Simulation summary

At the r2SCAN on r2SCAN+rVV10 geometries level, a freestanding (101)-oriented tetragonal HfO₂ (P42/nmc) thin film with a thickness of 6 cation layers (indexed on a 3.6 × 3.6 × 5.2 Å cell, bare, doped with 1 La for Hf and 1 F for O per 45 Å² cell, dopants in the middle layers) (remark: not checked against measurements; the doped film is only metastable) shows a solution energy (taking up hexagonal La2O3 and HF and giving off monoclinic HfO2 and H2O) of -0.697 eV per La and a size of the change in the vacuum-level discontinuity caused by doping of 0.29 eV. According to r2SCAN+rVV10, a free-standing (-111) film of 6 cation layers cut from monoclinic (P21/c) Hf0.5Zr0.5O2 (Hf and Zr in alternate planes, bare, doped with 1 La for Hf and 1 interstitial H per 44 Å² cell, dopants in the second cation layer) (remark: not checked against measurements) has an E_sol (from H₂O and hexagonal La₂O₃, releasing m-HfO₂) of 0.795 eV per La and a doping-induced change in the vacuum level difference (dopant-side surface minus opposite surface) of 0.58 eV.